First-principles data

BaSrCo2O5 in P4/mbm | r2SCAN+U | ΔE<sub>f</sub> -2.08 eV per atom
TiWP2 in P63/mmc | r2SCAN | D<sub>calc</sub> 8.26 g cm⁻³ | energy relative to the most stable decomposition products -6 meV/atom | E<sub>coh</sub> per atom 5.73 eV per atom | Fermi-level density of states 0.43 per eV per atom
V<sub>2</sub>WO<sub>8</sub> in Cm, #8 | r2SCAN | average volume per atom 12.9 Å³ per atom
Rb2CuBr2Cl2 in Cmce | r2SCAN+rVV10 | spin polarisation of the current along its most favourable direction 0.0 % | max. AM spin splitting 0.00 eV | average altermagnetic (AM) splitting of opposite-spin bands 0.000 eV | E(lowest non-altermagnetic order) − E(lowest altermagnetic order) -21.2 meV per magnetic atom
YUN<sub>3</sub> in Pnma, #62 | PBE | ΔE<sub>f</sub> -1.44 eV per atom
UPdAs in P6<sub>3</sub>/mmc, #194 | r2SCAN (remark: the magnetic order is undecided) | saturation magnetisation μ_0M_s 0.55 T | absolute value of the spin polarization at E<sub>F</sub> 95 % | energy advantage of parallel spin alignment over the best alternative arrangement 0.1 meV per magnetic atom
CsCuZn2Te3 in P42/mmc | HSE06 | calculated E<sub>g</sub>^dir 1.36 eV
BaZnSi in P4/nmm | r2SCAN | D<sub>calc</sub> 4.97 g cm⁻³ | energy relative to the most stable decomposition products 57 meV/atom | E<sub>coh</sub> per atom 3.14 eV per atom | Fermi-level density of states 0.12 per eV per atom
SrZn<sub>2</sub> in I4/mmm, #139 | r2SCAN | calculated bandgap energy 0.00 eV
LiBeSbO<sub>3</sub> in P-1, #2 | r2SCAN | ΔE<sub>f</sub> -2.14 eV per atom
NiB<sub>2</sub> in P6/mmm, #191 | r2SCAN | average volume per atom 7.9 Å³ per atom
LaZn3As3 in P63/mmc | PBE | ΔE<sub>f</sub> -0.58 eV per atom